amorphous Ga-Zn oxide (Ga:Zn = 5:1), Ga atom (with a share of the trapped electrons; neighbours O at 1.84, 1.91 and 1.94 Å; nearest metal Ga at 2.40 Å; 3.2 Å from the defect) at interstitial H (charge -1; as a hydroxyl; nearest metals Ga at 2.5 Å, Ga at 2.8 Å, Ga at 2.8 Å, Ga at 2.8 Å and Zn at 3.2 Å); r2SCAN meta-GGA (remark: not checked against measurements; a learned potential made the glass; metals trap two of the electrons; without the cell's charged background, about 0.2 eV higher per unit of positive charge; with the core hole its sign may differ); initial-state Ga 1s binding-energy shift (relative to its element's mean in the defect-free film) -0.06 eV; initial-state Ga 1s binding-energy shift (relative to the same atom without the defect) 0.22 eV
Mg on one Si site 5.1 Å below the Si-terminated C49-TiSi2(021) surface, axes a < c < b; RPBE on rescaled rev-vdW-DF2 geometries (remark: the same calculation in rev-vdW-DF2 missed its lab check on pure metals; the real surface would probably be partly covered by its own adatoms); substitution energy (Mg taken from solid Mg, Si returned to solid Si) 1.14 eV
SiH2I2 adsorbed on a Co/Si-terminated CoSi(100) slab already carrying 0.6 iPr-dad per nm², 1.56 nm² cell, iPr-dad: 1,4-diisopropyl-1,4-diazabutadiene; optB88-vdW//rev-vdW-DF2 (remark: the same calculation in rev-vdW-DF2 missed its lab check on clean surfaces; an adsorbed state may be short-lived; it may split as it lands); adsorption energy (negative if bound) -2.55 eV
hydroxyl-covered anatase TiO2(001) with a terminal OH density of 4.7 × 10¹⁴ cm⁻², surface O atom (bonded to H and Ti, and to Ga of the adsorbate; donating an H bond to O; 0.1 Å below the adsorbate-free surface's top heavy atom) beside intact adsorbed GaMe3, coverage 0.78 per nm²; r2SCAN on r2SCAN+rVV10 geometries (remark: the real surface's full reconstruction is left out); Bader charge of O (ground state) -1.26 e; Bader charge of O (with the core hole, counting its charge) -0.80 e
hafnium(IV) oxide (space group Pca21), nearest-neighbor Ta(Hf)–Y(Hf) pair, charge -1, spin 1/2, about C1 symmetry, nucleus: Hf with 7 O at 2.03 to 2.24 Å, 3.39 Å from the atom with the most spin; DD-PBE0 on HSE06 geometries (remark: hardly checked against measurements for such a metal; the electron may be partly the host's own; the isotropic part lacks core polarization); isotropic ¹⁷⁷Hf hyperfine coupling a 8.21 MHz; axial ¹⁷⁷Hf hyperfine coupling b (A∥ = a + 2b) -0.30 MHz
OH-terminated α-cristobalite SiO2(101) with 4.9 single Si-OH groups per nm², band of the O-H stretch of OH bonded to Si (one mode per cell) at the reacting site before the step O-MoOCl3* + H → O-MoOCl2* + HCl (earlier: MoOCl4 binds at O-H and loses Cl as HCl), 1.6 nm² cell; GGA-PBEsol (remark: such values missed their lab check in r2SCAN+rVV10); harmonic wavenumber 3701 cm-1
(111)-stacked superlattice of perovskite-structured BaTiO3 and BaZrO3, 1 and 1 cation planes in turn, stress-free, space group Fm-3m, pseudocubic axes a ≤ b ≤ c, single domain at 0 K and fixed strain; DFT-LDA (remark: the same calculation in r2SCAN+rVV10 missed its lab check); permittivity between fields of ±1 MV/cm (normal to the layers) 82.3; polarization induced by 1 MV/cm (normal to the layers) 7.20 μC/cm²; energy density stored at 1 MV/cm (normal to the layers) 3.52 J/cm³
Cu (space group Fm-3m), Zn-H pair (Zn on Cu's site and interstitial H), 108-site supercell, 3.99 Å apart, sharing 1 host neighbour, H beside 6 Cu; RPBE on rescaled r2SCAN geometries (remark: not checked against measurements); binding energy (positive if they attract) -0.001 eV
Cu2O(111) (clean surface), surface O atom (bonded to Cu, and to C and Al of the adsorbate; 0.7 Å above the adsorbate-free surface's top heavy atom) beside reacted AlMe3 (split into CH3Al (on O), CH3 (on O) and CH3CuO (with CuO from the slab, with no bond to the surface)), coverage 0.81 per nm²; r2SCAN ΔSCF on r2SCAN+rVV10 geometries (remark: its lab check passed, but had no case like this; another termination may be more stable; the surface is metastable, as it has a lower form; includes a rearrangement of the slab; other products may be lower); core-level O 1s binding energy (from the vacuum level of the adsorbate-free surface, calibrated to one measured line) 536.86 eV; core-level O 1s binding-energy shift (relative to the substrate's own line) 1.13 eV; initial-state part of the O 1s shift (relative to the substrate's own line) -0.30 eV; final-state (screening) part of the O 1s shift (relative to the substrate's own line) 1.43 eV
aqueous cleavage of the Sn-O bond of Sn(OH)3-OGa(OH)2(H2O) (a cluster model of an oxide of In, Ga, Zn or Sn, such as IGZO or ITO) by H2O2 (keeping its O-O bond), 3 further explicit waters, etchant at 1 mol/L, a path on which the metal first binds the new group; ωB97M-V/C-PCM//B3LYP-D4 (remark: this method missed its lab check; includes the metal's uptake of water; the metal may hold too few waters; forms with a further bridge, which can be much lower, were left out); Gibbs energy of the first transition state relative to the separated reactants (Sn-O forms, 25 °C) -51.8 kJ/mol; Gibbs energy of the first intermediate relative to the separated reactants (with the bond whole and a new group other than water on the metal, 25 °C) -74.2 kJ/mol; Gibbs energy of the second transition state relative to the separated reactants (H transfer, 25 °C) -67.7 kJ/mol
otherwise H-covered AlN(0001), reaction SiH3* + H* → SiH4(g) (recombinative desorption) at two neighbouring top atoms (Al-SiH3 and Al-H), H on three top atoms in four, 1.00 nm² cell; rev-vdW-DF2//r2SCAN+rVV10 (remark: not checked against measurements); reaction energy (to the separated products) 2.85 eV
m-zirconium(IV) oxide, Au(Zr), net spin 1 μB at charge 0 and 0 μB at charge -1; DD-r2SCAN (remark: one charge is never the lowest (negative U)); transition level above valence band (0/-1) 1.53 eV; transition level below conduction band (0/-1) 4.48 eV
gaseous GaC10H24N3, the monomer of Ga2(C6H14N3)2(Et)4, from the crystal with space group P-1, 1 formula unit per primitive cell; rev-vdW-DF2; dipole moment 2.32 D
h-boron nitride (space group P63/mmc), nearest-neighbor C(B)–V(N) pair, at the measured lattice, charge +1, spin 1/2, about C2v symmetry, nucleus: B with 3 N at 1.42 to 1.44 Å, 4.59 Å from the atom with the most spin; PBEsol on HSE06 geometries; isotropic ¹¹B hyperfine coupling a 8.81 MHz; axial ¹¹B hyperfine coupling b (A∥ = a + 2b) 0.97 MHz; quadrupole coupling eQVzz/h of ¹¹B 3.64 MHz; net spin on the atom (in its Voronoi cell) 0.002 electrons
amorphous ternary oxide containing indium and zinc in a mole ratio of 2 to 1, H atom (neighbours In at 1.81 Å (which has 4 O), In at 2.02 Å (3 O); nearest O at 2.45 and 2.69 Å) at an O vacancy with one H 2.7 Å away (charge 0; as H on metal; the missing O was bonded to 3 In; the metals nearest to the vacant site are In at 1.7 Å, Zn at 2.4 Å, In at 2.5 Å, Zn at 2.5 Å and Zn at 3.2 Å); HSE06 on r2SCAN geometries (remark: a learned potential made the glass; the structure isn't a minimum in HSE06; it may ionize in a larger cell; this form is never the stable one in HSE06); net s spin on the atom (in its PAW sphere) 0.046 electrons
Si–C bond cleavage by HF in the low-k organosilicate cluster model Si(CH3)(OH)2-CH3 in aqueous solution, 3 further explicit waters, etchant at 1 mol/L, dissociative path; ωB97M-V/SMD//B3LYP-D4 (remark: this method missed its lab check; no saddle was found, so a constrained structure stands in for it); electronic energy of the second transition state relative to the separated reactants (Si-F forms and 2 H transfers) 83.1 kJ/mol
zinc-blende GaP (space group F-43m), N on P's site next to Si on Ga's site, charge 0, spin 1/2, about Cs symmetry, nucleus: Ga with 4 P at 2.35 to 2.42 Å, 4.08 Å from the atom with the most spin; PBEsol on HSE06 geometries (remark: probably depends on the cell's size); net spin on the atom (in its Voronoi cell) 0.012 electrons
Al2SiO5 with an amorphous structure, one Ne atom, at one cell's lowest site, centred 2.49 Å from the nearest atom of the undisturbed glass, closest contact Ne to O 2.69 Å; rev-vdW-DF2 on r2SCAN+rVV10 geometries (remark: not checked against measurements; a learned potential made the glass; bonds of the glass change; counted from a lower form of the glass); solution energy (from the free gas, negative if bound) 0.14 eV
Bi diffusion along the Σ11 (113)[1-10] symmetric tilt grain boundary in fcc Rh; r2SCAN meta-GGA (remark: this method missed its lab check); energy of the substitutional Bi above the most stable state of Bi there 0.00 eV; energy of the pair of substitutional Bi and a vacancy on Rh sites above the most stable state of Bi there 0.58 eV
the gas-phase dissociation ZnMe(SiMe3) → ZnMe + SiMe3; CCSD(T)//ωB97X-D3(BJ) (remark: not checked against measurements); bond dissociation energy at 0 K 3.01 eV
dissociation of adsorbed HCOOH into adsorbed CHOH and O on CO-precovered Mo(110) (7.1 CO per nm²), 1.12 nm² cell; harmonic transition-state theory on optB88-vdW//rev-vdW-DF2 (remark: the same calculation in rev-vdW-DF2 missed its lab check on clean surfaces' barriers; the barrier may be far too high, as the top wasn't joined to the reactant; any barrier to entering the layer is left out; no saddle, as the path falls straight to the products); log10 of the reaction probability per collision from the gas (300 °C, if the layer doesn't block it) 0.0
amorphous In-Ga oxide (In:Ga = 1:1), O atom (bonded to 1 In and 2 Ga; 3.29 Å from the defect) at interstitial H (charge -1; as H on metal; nearest metals In at 1.8 Å, Ga at 2.9 Å, Ga at 3.0 Å, Ga at 3.2 Å and Ga at 3.3 Å); r2SCAN meta-GGA (remark: such values missed their lab check; a learned potential made the glass; usually not the lowest form at this charge; the sign means little, as η is near 1); quadrupole coupling C_Q of ¹⁷O -3.20 MHz; field-gradient asymmetry η 0.92
amorphous ternary oxide containing indium and gallium in a mole ratio of 1 to 2, Ga atom (bonded to 4 O at 1.80 to 1.89 Å), defect-free, quenched sample 4; LAK on r2SCAN geometries (remark: such values missed their lab check; a learned potential made the glass; the sign means little, as η is near 1); quadrupole coupling C_Q of ⁷¹Ga 18.9 MHz
gaseous CF2ICF2I, name: tetrafluoro-1,2-diiodoethane; binary-encounter-Bethe (BEB) theory on G0W0 levels//ωB97X-D3(BJ) (remark: not checked against measurements); electron energy at the peak of the ionization cross section 78 eV